According to PBEsol ΔSCF on r2SCAN+rVV10 geometries, a surface Mo atom (bonded to H and 10 Mo, and to C and Ru of the adsorbate; 0.1 Å above the adsorbate-free surface's top heavy atom) beside intact adsorbed (benzene)(1,3-cyclohexadiene)ruthenium on bare Mo(110) (coverage 0.89 per nm²) (remark: its lab check passed, but had no case like this; partly dissociated, with a bond stretched by over 18%) has a binding energy of the Mo 3d5/2 photoemission line (zero at the Fermi level, calibrated using one measured line) of 227.78 eV and a Mo 3d5/2 core-level shift with respect to the substrate line of -0.11 eV.